We ran DFT-HSE06 on Nb3Ni in Pm-3n and found that its computed band gap is 0.0 eV.